{"compound": "AgCuAl6", "space_group": "P4/mmm", "system": "+0.8% biaxial strain in the (001) plane", "method": "DFT-LDA", "density of electronic states g(E) within roughly 0.2 eV on either side of the Fermi level [states/eV per atom]": 0.361, "strain energy per atom [meV per atom]": 1.085, "mean biaxial stress (tension positive) [GPa]": 1.481}
{"compound": "ScGaIn2N4", "space_group": "P-42m", "method": "GGA-PBE", "mean atomic volume [Å3/atom]": 14.8}
{"compound": "Nb₇Co₆", "space_group": "R3̄m, no. 166", "system": "under biaxial strain of +1.5% in the (0001) plane", "method": "GGA-PBE", "density of electronic states g(E) within roughly 0.4 eV on either side of the Fermi level [states/eV per atom]": 1.123, "strain energy per atom [meV per atom]": 6.429, "mean biaxial stress (tension positive) [GPa]": 5.215}
{"compound": "orthorhombic SiS2", "space_group": "Ibam", "system": "+1.6% biaxial strain in the (001) plane", "method": "PBE+D3(BJ)", "longest Si bond length in the first coordination shell [angstrom]": 2.143, "(001) out-of-plane strain [%]": -0.012}
{"compound": "TaNbCN", "space_group": "Cm, no. 8", "method": "MACE-MPA-0 (machine-learned potential)", "formation enthalpy [eV per atom]": -0.79}
{"compound": "SrTiNi₂P₂", "space_group": "R3m, no. 160", "method": "vdW-DF-cx", "mean atomic volume [Å3/atom]": 17.0}
{"compound": "LiCaSn2", "space_group": "F-43m", "method": "GGA-PBEsol", "formation enthalpy [eV per atom]": -0.33}
{"compound": "CdZn₂SSe₂", "space_group": "Cm, no. 8", "system": "ε = +1% along [100], all other strain components zero", "method": "GGA-PBE", "mean nearest-neighbor separation [angstrom]": 2.450, "distance from cadmium to the closest atom in its first coordination shell [angstrom]": 2.574, "longest Cd bond length in the first coordination shell [angstrom]": 2.681}
{"compound": "Pb₂OTe", "space_group": "R3̄m, no. 166", "method": "SevenNet-0 (machine-learned potential)", "mean atomic volume [Å3/atom]": 25.9}
{"compound": "GaAsP₂", "system": "sheet, uniaxially strained by +1.5% along a shortest lattice vector", "method": "GGA-PBEsol", "strain energy per atom [meV per atom]": 1.724, "in-plane uniaxial stress (+ tensile, − compressive) [N/m]": 1.078}
{"compound": "W₃Mo₂", "space_group": "Fmmm, no. 69", "system": "ε_biax = -3% in the (001) plane, all other strains zero", "method": "WC", "density of electronic states g(E) within roughly 0.2 eV on either side of the Fermi level [states/eV per atom]": 0.530}
{"compound": "GeP (germanium phosphide)", "system": "sheet, +1.5% in-plane biaxial strain", "method": "DFT-LDA", "calculated smallest valence-to-conduction band gap at the same k-point [eV]": 1.724}
{"compound": "MnZn₃SeTe₃", "space_group": "Amm2, no. 38", "system": "at 2 gigapascals", "method": "BLYP", "magnetic moment [μB/atom]": 0.62}
{"compound": "Ca2SiO4", "space_group": "P21/c", "method": "MACE-MPA-0 (machine-learned potential)", "formation enthalpy [eV per atom]": -3.22, "experiment": "formation enthalpy -2255.2 kJ/mol (monoclinic, 298 K)"}
{"compound": "Ga2AlPAs2", "space_group": "P3m1", "method": "HSE", "calculated band gap [eV]": 1.61}
{"compound": "Na2AgBi3S6", "space_group": "C2/m", "system": "+1% biaxial strain in the (001) plane", "method": "GGA-PBE", "strain energy per atom [meV per atom]": 1.189, "mean biaxial stress (tension positive) [GPa]": 0.760}
{"compound": "Ru₇Pt₃", "space_group": "Amm2, no. 38", "system": "+2.4% [001] uniaxial strain", "method": "GGA-PBEsol", "lattice constant a [angstrom]": 4.295, "unit-cell parameter b [angstrom]": 2.696, "lattice parameter c [angstrom]": 24.14, "ρ [g cm⁻³]": 15.36, "mean nearest-neighbor separation [angstrom]": 2.656, "distance from platinum to the closest atom in its first coordination shell [angstrom]": 2.650}
{"compound": "In5As2Sb3", "space_group": "R3m", "system": "at 0.5 GPa", "method": "GGA-PBEsol", "mean atomic volume [Å3/atom]": 32.2}
{"compound": "Pb₂MgS₂Se", "space_group": "P3m1, no. 156", "method": "revPBE", "formation enthalpy [eV per atom]": -0.73}
{"compound": "Sn₃Sb₄", "space_group": "Fd3̄m, no. 227", "system": "at 3 gigapascals", "method": "BLYP", "remark": "doubtful: it includes the strain energy of another functional's geometry", "relative enthalpy ΔH vs. the P63/m polymorph [meV per atom]": -53.32}
{"compound": "FeO", "space_group": "Fm-3m", "system": "+0.8% biaxial strain in the (111) plane", "method": "WC", "magnetic moment [μB/atom]": 2.00}
{"compound": "PbSnSTe", "space_group": "C2/m", "system": "-1% uniaxial strain along [010]", "method": "GGA-PBE", "mean atomic volume [Å3/atom]": 29.7}
{"compound": "ZrTe₂ (zirconium ditelluride)", "system": "sheet, +6% in-plane biaxial strain", "method": "r²SCAN", "conduction band minimum below the vacuum level [eV]": 4.89}
{"compound": "elpasolite cesium sodium gadolinium chloride", "method": "PBE+U", "largest local magnetic moment (spin contribution) [μ_B]": 6.850}